Simulation summary

magnesium orthostannate (Mg₂SnO₄) in #55, valence-band holes; HSE06 with spin–orbit coupling; 300 K Seebeck coefficient when doped to 1e+18 carriers per cubic centimeter: 602 μV/K; 300 K Seebeck coefficient when doped to 1e+19 carriers per cubic centimeter: 407 μV/K; 300 K Seebeck coefficient when doped to 1e+20 carriers per cubic centimeter: 237 μV/K; 300 K Seebeck coefficient when doped to 1e+21 carriers per cubic centimeter: 134 μV/K
ZrIrBi in #216, valence-band holes; HSE06 with spin–orbit coupling; 300 K Seebeck coefficient when doped to 1e+18 carriers per cubic centimeter: 478 μV/K; 300 K Seebeck coefficient when doped to 1e+19 carriers per cubic centimeter: 283 μV/K; 300 K Seebeck coefficient when doped to 1e+20 carriers per cubic centimeter: 116 μV/K; 300 K Seebeck coefficient when doped to 1e+21 carriers per cubic centimeter: 47 μV/K
ErPdP in #62, conduction-band electrons; r²SCAN with spin–orbit coupling (remark: The undoped crystal's own electrons and holes change the coefficient by 10 μV/K or more up to 10²⁰ per cm³ at 300 K, up to 10²⁰ at 600 K and up to 10²⁰ at 900 K, and the second set's often at heavier doping and lower temperature too. Those values hang on the overlap, and on giving electrons and holes the same relaxation time. r2SCAN can close a real gap. In the DFT code and without spin-orbit coupling, HSE06 gives these bands no gap); 300 K Seebeck coefficient when doped to 1e+18 carriers per cubic centimeter: -21 μV/K; 300 K Seebeck coefficient when doped to 1e+19 carriers per cubic centimeter: -63 μV/K; 300 K Seebeck coefficient when doped to 1e+20 carriers per cubic centimeter: -118 μV/K; 300 K Seebeck coefficient when doped to 1e+21 carriers per cubic centimeter: -42 μV/K
Ba₃ZrSn₂O₉ in #164, valence-band holes; r²SCAN with spin–orbit coupling; 300 K Seebeck coefficient when doped to 1e+18 carriers per cubic centimeter: 738 μV/K; 300 K Seebeck coefficient when doped to 1e+19 carriers per cubic centimeter: 540 μV/K; 300 K Seebeck coefficient when doped to 1e+20 carriers per cubic centimeter: 343 μV/K; 300 K Seebeck coefficient when doped to 1e+21 carriers per cubic centimeter: 156 μV/K
BaCu₂GeS₄ in #152, conduction-band electrons; r²SCAN with spin–orbit coupling; 300 K Seebeck coefficient when doped to 1e+18 carriers per cubic centimeter: -371 μV/K; 300 K Seebeck coefficient when doped to 1e+19 carriers per cubic centimeter: -212 μV/K; 300 K Seebeck coefficient when doped to 1e+20 carriers per cubic centimeter: -115 μV/K; 300 K Seebeck coefficient when doped to 1e+21 carriers per cubic centimeter: -33 μV/K
CaBi₂PdO₆ in #146, conduction-band electrons; HSE06 with spin–orbit coupling; 300 K Seebeck coefficient when doped to 1e+18 carriers per cubic centimeter: -580 μV/K; 300 K Seebeck coefficient when doped to 1e+19 carriers per cubic centimeter: -383 μV/K; 300 K Seebeck coefficient when doped to 1e+20 carriers per cubic centimeter: -195 μV/K; 300 K Seebeck coefficient when doped to 1e+21 carriers per cubic centimeter: -62 μV/K
Sr2MgSb2 in Cmc21, holes; r²SCAN with spin–orbit coupling (remark: The undoped crystal's own electrons and holes change the coefficient by 10 μV/K or more up to 10¹⁸ per cm³ at 900 K, and the second set's often at heavier doping and lower temperature too. Those values hang on the gap, and on giving electrons and holes the same relaxation time. r2SCAN usually makes a gap too narrow. HSE06 gives these bands a gap of 1.17 eV); 300 K Seebeck coefficient when doped to 1e+18 carriers per cubic centimeter: 461 μV/K; 300 K Seebeck coefficient when doped to 1e+19 carriers per cubic centimeter: 269 μV/K; 300 K Seebeck coefficient when doped to 1e+20 carriers per cubic centimeter: 109 μV/K; 300 K Seebeck coefficient when doped to 1e+21 carriers per cubic centimeter: 26 μV/K
SrP2O6 in P21/c, electrons; r²SCAN with spin–orbit coupling; 300 K Seebeck coefficient when doped to 1e+18 carriers per cubic centimeter: -407 μV/K; 300 K Seebeck coefficient when doped to 1e+19 carriers per cubic centimeter: -216 μV/K; 300 K Seebeck coefficient when doped to 1e+20 carriers per cubic centimeter: -69 μV/K
CaHfSiO₅ in #15, valence-band holes; r²SCAN with spin–orbit coupling; 300 K Seebeck coefficient when doped to 1e+18 carriers per cubic centimeter: 726 μV/K; 300 K Seebeck coefficient when doped to 1e+19 carriers per cubic centimeter: 528 μV/K; 300 K Seebeck coefficient when doped to 1e+20 carriers per cubic centimeter: 328 μV/K; 300 K Seebeck coefficient when doped to 1e+21 carriers per cubic centimeter: 120 μV/K
PdSnSe₄ in #12, valence-band holes; HSE06 with spin–orbit coupling; 300 K Seebeck coefficient when doped to 1e+18 carriers per cubic centimeter: 352 μV/K; 300 K Seebeck coefficient when doped to 1e+19 carriers per cubic centimeter: 172 μV/K; 300 K Seebeck coefficient when doped to 1e+20 carriers per cubic centimeter: 51 μV/K
HgCd2Te3 in Cmc21, holes; HSE06 with spin–orbit coupling; 300 K Seebeck coefficient when doped to 1e+18 carriers per cubic centimeter: 420 μV/K; 300 K Seebeck coefficient when doped to 1e+19 carriers per cubic centimeter: 241 μV/K; 300 K Seebeck coefficient when doped to 1e+20 carriers per cubic centimeter: 103 μV/K; 300 K Seebeck coefficient when doped to 1e+21 carriers per cubic centimeter: 26 μV/K
zinc gallium telluride (ZnGa₂Te₄) in #111, conduction-band electrons; r²SCAN with spin–orbit coupling (remark: The undoped crystal's own electrons and holes change the coefficient by 10 μV/K or more up to 10¹⁸ per cm³ at 900 K, and the second set's often at heavier doping and lower temperature too. Those values hang on the gap, and on giving electrons and holes the same relaxation time. r2SCAN usually makes a gap too narrow. HSE06 gives these bands a gap of 1.08 eV); 300 K Seebeck coefficient when doped to 1e+18 carriers per cubic centimeter: -390 μV/K; 300 K Seebeck coefficient when doped to 1e+19 carriers per cubic centimeter: -210 μV/K; 300 K Seebeck coefficient when doped to 1e+20 carriers per cubic centimeter: -84 μV/K
kyawthuite (bismuth antimonate), valence-band holes; r²SCAN with spin–orbit coupling; 300 K Seebeck coefficient when doped to 1e+18 carriers per cubic centimeter: 657 μV/K; 300 K Seebeck coefficient when doped to 1e+19 carriers per cubic centimeter: 459 μV/K; 300 K Seebeck coefficient when doped to 1e+20 carriers per cubic centimeter: 263 μV/K; 300 K Seebeck coefficient when doped to 1e+21 carriers per cubic centimeter: 101 μV/K
BaAu₂S₂ in #141, conduction-band electrons; HSE06 with spin–orbit coupling; 300 K Seebeck coefficient when doped to 1e+18 carriers per cubic centimeter: -470 μV/K; 300 K Seebeck coefficient when doped to 1e+19 carriers per cubic centimeter: -274 μV/K; 300 K Seebeck coefficient when doped to 1e+20 carriers per cubic centimeter: -104 μV/K; 300 K Seebeck coefficient when doped to 1e+21 carriers per cubic centimeter: -31 μV/K
CuNb₁₃O₃₃ in #12, valence-band holes; r²SCAN with spin–orbit coupling (remark: The undoped crystal's own electrons and holes change the coefficient by 10 μV/K or more up to 10¹⁹ per cm³ at 900 K, and the second set's often at heavier doping and lower temperature too. Those values, of which some even have their sign reversed, hang on the gap, and on giving electrons and holes the same relaxation time. r2SCAN usually makes a gap too narrow. HSE06 gives these bands a gap of 1.96 eV; The holes are so heavy that they may hop rather than move in bands, which the calculation assumes); 300 K Seebeck coefficient when doped to 1e+18 carriers per cubic centimeter: 630 μV/K; 300 K Seebeck coefficient when doped to 1e+19 carriers per cubic centimeter: 432 μV/K; 300 K Seebeck coefficient when doped to 1e+20 carriers per cubic centimeter: 229 μV/K; 300 K Seebeck coefficient when doped to 1e+21 carriers per cubic centimeter: 20 μV/K
farringtonite tribasic magnesium phosphate in #14, valence-band holes; HSE06 with spin–orbit coupling (remark: The holes are so heavy that they may hop rather than move in bands, which the calculation assumes); 300 K Seebeck coefficient when doped to 1e+18 carriers per cubic centimeter: 777 μV/K; 300 K Seebeck coefficient when doped to 1e+19 carriers per cubic centimeter: 578 μV/K; 300 K Seebeck coefficient when doped to 1e+20 carriers per cubic centimeter: 380 μV/K; 300 K Seebeck coefficient when doped to 1e+21 carriers per cubic centimeter: 185 μV/K
YBiO4 in P2/c, holes; HSE06 with spin–orbit coupling; 300 K Seebeck coefficient when doped to 1e+18 carriers per cubic centimeter: 666 μV/K; 300 K Seebeck coefficient when doped to 1e+19 carriers per cubic centimeter: 468 μV/K; 300 K Seebeck coefficient when doped to 1e+20 carriers per cubic centimeter: 274 μV/K; 300 K Seebeck coefficient when doped to 1e+21 carriers per cubic centimeter: 101 μV/K
AsTeSe₂ in #1, valence-band holes; r²SCAN with spin–orbit coupling (remark: The undoped crystal's own electrons and holes change the coefficient by 10 μV/K or more up to 10¹⁸ per cm³ at 900 K, and the second set's often at heavier doping and lower temperature too. Those values hang on the gap, and on giving electrons and holes the same relaxation time. r2SCAN usually makes a gap too narrow. HSE06 gives these bands a gap of 1.35 eV); 300 K Seebeck coefficient when doped to 1e+18 carriers per cubic centimeter: 521 μV/K; 300 K Seebeck coefficient when doped to 1e+19 carriers per cubic centimeter: 325 μV/K; 300 K Seebeck coefficient when doped to 1e+20 carriers per cubic centimeter: 148 μV/K; 300 K Seebeck coefficient when doped to 1e+21 carriers per cubic centimeter: 40 μV/K
Hg₂Cd₂ZnTe₅ in #119, valence-band holes; r²SCAN with spin–orbit coupling (remark: The undoped crystal's own electrons and holes change the coefficient by 10 μV/K or more up to 10¹⁹ per cm³ at 600 K and up to 10¹⁹ at 900 K, and the second set's often at heavier doping and lower temperature too. Those values, of which some even have their sign reversed, hang on the gap, and on giving electrons and holes the same relaxation time. r2SCAN usually makes a gap too narrow. HSE06 gives these bands a gap of 0.60 eV); 300 K Seebeck coefficient when doped to 1e+18 carriers per cubic centimeter: 408 μV/K; 300 K Seebeck coefficient when doped to 1e+19 carriers per cubic centimeter: 233 μV/K; 300 K Seebeck coefficient when doped to 1e+20 carriers per cubic centimeter: 93 μV/K; 300 K Seebeck coefficient when doped to 1e+21 carriers per cubic centimeter: 29 μV/K
LuAgSi in P-62m, holes; r²SCAN with spin–orbit coupling (remark: The undoped crystal's own electrons and holes change the coefficient by 10 μV/K or more up to 10²¹ per cm³ at 300 K, up to 10²¹ at 600 K and up to 10²¹ at 900 K, and the second set's often at heavier doping and lower temperature too. Those values, of which some even have their sign reversed, hang on the overlap, and on giving electrons and holes the same relaxation time. r2SCAN can close a real gap. HSE06 gives these bands no gap); 300 K Seebeck coefficient when doped to 1e+18 carriers per cubic centimeter: -12 μV/K; 300 K Seebeck coefficient when doped to 1e+19 carriers per cubic centimeter: -12 μV/K; 300 K Seebeck coefficient when doped to 1e+20 carriers per cubic centimeter: -11 μV/K; 300 K Seebeck coefficient when doped to 1e+21 carriers per cubic centimeter: 23 μV/K
n = 3 Ruddlesden–Popper Sr₄Ti₃O₁₀, valence-band holes; r²SCAN with spin–orbit coupling; 300 K Seebeck coefficient when doped to 1e+18 carriers per cubic centimeter: 689 μV/K; 300 K Seebeck coefficient when doped to 1e+19 carriers per cubic centimeter: 492 μV/K; 300 K Seebeck coefficient when doped to 1e+20 carriers per cubic centimeter: 304 μV/K; 300 K Seebeck coefficient when doped to 1e+21 carriers per cubic centimeter: 154 μV/K
AgAl₃As₂Te₂ in #115, conduction-band electrons; r²SCAN with spin–orbit coupling (remark: The undoped crystal's own electrons and holes change the coefficient by 10 μV/K or more up to 10¹⁸ per cm³ at 900 K, and the second set's often at heavier doping and lower temperature too. Those values hang on the gap, and on giving electrons and holes the same relaxation time. r2SCAN usually makes a gap too narrow. HSE06 gives these bands a gap of 1.46 eV); 300 K Seebeck coefficient when doped to 1e+18 carriers per cubic centimeter: -436 μV/K; 300 K Seebeck coefficient when doped to 1e+19 carriers per cubic centimeter: -240 μV/K; 300 K Seebeck coefficient when doped to 1e+20 carriers per cubic centimeter: -68 μV/K; 300 K Seebeck coefficient when doped to 1e+21 carriers per cubic centimeter: -42 μV/K
InGa₂AlS₆ in #15, valence-band holes; HSE06 with spin–orbit coupling; 300 K Seebeck coefficient when doped to 1e+18 carriers per cubic centimeter: 657 μV/K; 300 K Seebeck coefficient when doped to 1e+19 carriers per cubic centimeter: 460 μV/K; 300 K Seebeck coefficient when doped to 1e+20 carriers per cubic centimeter: 266 μV/K; 300 K Seebeck coefficient when doped to 1e+21 carriers per cubic centimeter: 90 μV/K
FePSe in #14, conduction-band electrons; r²SCAN with spin–orbit coupling (remark: The undoped crystal's own electrons and holes change the coefficient by 10 μV/K or more up to 10¹⁸ per cm³ at 300 K, up to 10²⁰ at 600 K and up to 10²⁰ at 900 K, and the second set's often at heavier doping and lower temperature too. Those values, of which some even have their sign reversed, hang on the gap, and on giving electrons and holes the same relaxation time. r2SCAN usually makes a gap too narrow. HSE06 gives these bands a gap of 0.94 eV); 300 K Seebeck coefficient when doped to 1e+18 carriers per cubic centimeter: -484 μV/K; 300 K Seebeck coefficient when doped to 1e+19 carriers per cubic centimeter: -389 μV/K; 300 K Seebeck coefficient when doped to 1e+20 carriers per cubic centimeter: -201 μV/K; 300 K Seebeck coefficient when doped to 1e+21 carriers per cubic centimeter: -70 μV/K